{"compound": "Ga2Se5", "space_group": "No. 87", "system": "gap: own, wavelength: 800, thickness: 500", "method": "r2SCAN with independent particles and r2SCANh's gap, where absorption reaches 1 per μm", "remark": "by direct transitions alone, 0.03 eV above the indirect gap", "photon energy at which absorption reaches 1 per μm [eV]": 2.44}
{"compound": "PbGeO3 (lead metagermanate)", "space_group": "No. 148", "method": "r2SCAN+rVV10", "density [g/cm³]": 7.25, "energy above competing phases [meV/atom]": -16, "cohesive energy [eV/atom]": 4.83, "measured": "PbGeO3 (phase not stated): density 6.54 g/cm³ (single crystal)"}
{"compound": "MgBe3Ge4S8Cl8", "space_group": "No. 9", "method": "HSE06 hybrid DFT", "calculated least direct gap [eV]": 3.75}
{"compound": "KAu (potassium auride)", "space_group": "No. 225", "method": "r2SCAN+rVV10", "calculated band gap [eV]": 2.41}
{"compound": "Sr2HfTaO6(110) surface", "space_group": "No. 14", "method": "r2SCAN+rVV10", "surface energy [J/m2]": 1.37}
{"compound": "As2S3 (arsenic(III) sulfide)", "space_group": "No. 4", "method": "r2SCAN+rVV10", "shear modulus [GPa]": 7, "Young's modulus [GPa]": 18, "measured": "As2S3 (amorphous): shear modulus 6 GPa; As2S3 (amorphous, glass): Young's modulus 15.85 GPa"}
{"compound": "YPd2B2C (yttrium palladium borocarbide)", "space_group": "No. 139", "method": "r2SCAN meta-GGA", "bulk modulus [GPa]": 183}
{"compound": "TlLa2NbMo2O12", "space_group": "No. 125", "method": "r2SCAN meta-GGA", "magnetic moment [μB/atom]": 0.00}
{"compound": "CsKCl", "space_group": "No. 160", "method": "DFT (PBEsol)", "phonon-limited resistivity at 300 K along the best direction [μΩ cm]": 14.51, "ratio of the highest to the lowest resistivity by direction": 35.00, "phonon-limited resistivity at 77 K by Ziman's formula [μΩ cm]": 4.74, "rise of the phonon-limited resistivity with temperature at 300 K [% per K]": 0.341, "Drude lifetime of the electrons at 300 K [fs]": 48.3, "plasma energy in PBEsol [eV]": 2.17}
{"compound": "MnFe2Co(311) surface", "space_group": "No. 216", "method": "r2SCAN meta-GGA", "surface energy [J/m2]": 2.34}
{"compound": "Ba2Ta5Nb10O32", "space_group": "No. 146", "method": "r2SCAN meta-GGA", "shear modulus [GPa]": 62, "Young's modulus [GPa]": 163}
{"compound": "AuAlGeSe4", "space_group": "No. 82", "system": "temperature: 600, bands: hse06, carriers: holes, doping: 19", "method": "r2SCAN's bands fitted to HSE06's (with spin-orbit coupling)", "band gap of the bands used, in HSE06 with spin-orbit coupling [eV]": 1.74}